DFT results

We ran B2GP-PLYP-D3(BJ)//ωB97X-D3(BJ) on F⁻ production by DEA to gas-phase ZrHF with ZrH as the neutral fragment (remark: not checked against measurements; a ground state's spin is unsure) and found that its 0 K thermochemical threshold energy is 3.46 eV.

When O⁻ production by DEA to gas-phase VO2Cl with VOCl as the neutral fragment is calculated with B2GP-PLYP-D3(BJ)//ωB97X-D3(BJ) (remark: not checked against measurements), the 0 K thermochemical threshold energy is 4.76 eV.

We ran ωB97M-V//ωB97X-D3(BJ) on dissociative electron attachment to gas-phase H3PO4 producing PO(OH)2⁻ and OH (parent molecule: phosphoric acid) (remark: not checked against measurements) and found that its 0 K thermochemical threshold energy is 2.72 eV.

When the gas-phase electron-impact dissociative ionization e + IrO2Cl2 → IrO2Cl⁺ + Cl + 2e is calculated with B2GP-PLYP-D3(BJ)//ωB97X-D3(BJ) (remark: not checked against measurements; spin-contaminated), the 0 K thermochemical threshold energy is 11.74 eV.

We ran r2SCAN-D4//ωB97X-D3(BJ) on the gas-phase dissociative ionization e⁻ + SbCl2(NMe2) → SbCl2⁺ + NMe2 + 2 e⁻ (remark: not checked against measurements) and found that its 0 K thermochemical threshold energy is 10.51 eV.

When the gas-phase dissociative electron attachment e⁻ + InMe(SiMe3) → In(SiMe3) + CH3⁻ is calculated with B2GP-PLYP-D3(BJ)//ωB97X-D3(BJ) (remark: not checked against measurements), the 0 K thermochemical threshold energy is 1.39 eV.

We ran ωB97M-V//ωB97X-D3(BJ) on the dissociative (e,2e) reaction of gas-phase MoF3Cl leading to neutral MoF2Cl and the F⁺ ion (remark: not checked against measurements) and found that its 0 K thermochemical threshold energy is 21.97 eV.

When the gas-phase ion-pair formation e⁻ + MgEt(OH) → MgEt⁺ + OH⁻ + e⁻ is calculated with B2GP-PLYP-D3(BJ)//ωB97X-D3(BJ) (remark: not checked against measurements), the 0 K thermochemical threshold energy is 9.34 eV.

When the dissociative (e,2e) reaction of gas-phase ZrH2Cl2 leading to neutral ZrH2Cl and the Cl⁺ ion is calculated with PBE0-D3(BJ)//ωB97X-D3(BJ) (remark: not checked against measurements; a structure keeps a stray imaginary mode), the 0 K thermochemical threshold energy is 18.14 eV.

We ran PBE0-D3(BJ)//ωB97X-D3(BJ) on the gas-phase ion-pair formation e⁻ + ScMe2(OH) → ScMe(OH)⁺ + CH3⁻ + e⁻ (remark: not checked against measurements) and found that its 0 K thermochemical threshold energy is 8.90 eV.

When the gas-phase ion-pair formation e⁻ + InH3(py) → InH2(py)⁺ + H⁻ + e⁻ (py: pyridine) is calculated with ωB97M-V//ωB97X-D3(BJ) (remark: not checked against measurements), the 0 K thermochemical threshold energy is 7.58 eV.

When dissociative electron attachment to gas-phase BCl(NH2)2 producing BCl(NH2)⁻ and NH2 is calculated with r2SCAN-D4//ωB97X-D3(BJ) (remark: not checked against measurements), the 0 K thermochemical threshold energy is 4.74 eV.

When GeF(NH2)⁻ formation by electron attachment to gas-phase GeF2(NH2) with loss of a neutral fluorine atom is calculated with CCSD(T)//ωB97X-D3(BJ) (remark: not checked against measurements), the 0 K thermochemical threshold energy is 3.01 eV.

When the gas-phase ion-pair formation e⁻ + Ge(OMe) → Ge⁻ + OCH3⁺ (rearranged) + e⁻ is calculated with B2GP-PLYP-D3(BJ)//ωB97X-D3(BJ) (remark: not checked against measurements), the 0 K thermochemical threshold energy is 9.75 eV.

We ran PBE0-D3(BJ)//ωB97X-D3(BJ) on the gas-phase ion-pair formation e⁻ + ZnEt2(SMe2) → ZnEt(SMe2)⁺ + C2H5⁻ + e⁻ (remark: not checked against measurements) and found that its 0 K thermochemical threshold energy is 8.06 eV.

When the dissociative (e,2e) reaction of gas-phase CoBr(CO)2 leading to neutral Co(CO)2 and the Br⁺ ion is calculated with r2SCAN-D4//ωB97X-D3(BJ) (remark: not checked against measurements; the double hybrid and the other functionals disagree), the 0 K thermochemical threshold energy is 15.19 eV.

We ran B2GP-PLYP-D3(BJ)//ωB97X-D3(BJ) on the gas-phase ion-pair formation e⁻ + Mo(CO)(PMe3) → Mo(CO)⁻ + PMe3⁺ + e⁻ (remark: not checked against measurements; spin-contaminated; a ground state's spin is unsure) and found that its 0 K thermochemical threshold energy is 8.95 eV.

When the gas-phase dissociative ionization e⁻ + SiPhF3 → SiPhF2⁺ + F + 2 e⁻ is calculated with PBE0-D3(BJ)//ωB97X-D3(BJ) (remark: not checked against measurements), the 0 K thermochemical threshold energy is 13.85 eV.

We ran B2GP-PLYP-D3(BJ)//ωB97X-D3(BJ) on the gas-phase ion-pair formation e⁻ + IrHF → IrH⁺ + F⁻ + e⁻ (remark: not checked against measurements; a ground state's spin is unsure) and found that its 0 K thermochemical threshold energy is 9.33 eV.

When the gas-phase dissociative ionization e⁻ + AsMe2Ph → AsMePh⁺ + CH3 + 2 e⁻ is calculated with r2SCAN-D4//ωB97X-D3(BJ) (remark: not checked against measurements), the 0 K thermochemical threshold energy is 9.63 eV.

When the gas-phase ion-pair formation e⁻ + Mg(NCO)2 → Mg(NCO)⁺ + NCO⁻ + e⁻ is calculated with CCSD(T)//ωB97X-D3(BJ) (remark: not checked against measurements), the 0 K thermochemical threshold energy is 9.00 eV.

We ran r2SCAN-D4//ωB97X-D3(BJ) on the gas-phase dissociative electron attachment e⁻ + WBr → W⁻ + Br (remark: not checked against measurements) and found that its 0 K thermochemical threshold energy is 2.95 eV.

We ran ωB97M-V//ωB97X-D3(BJ) on the gas-phase dissociative electron attachment e⁻ + pyridine → C5H4N (SMILES [c]1ccncc1) + H⁻ (remark: not checked against measurements) and found that its 0 K thermochemical threshold energy is 4.04 eV.

We ran B2GP-PLYP-D3(BJ)//ωB97X-D3(BJ) on the gas-phase ion-pair formation e⁻ + Nb(NtBu)Cl → NbCl⁻ + NtBu⁺ (rearranged) + e⁻ (remark: not checked against measurements; a ground state's spin is unsure) and found that its 0 K thermochemical threshold energy is 10.86 eV.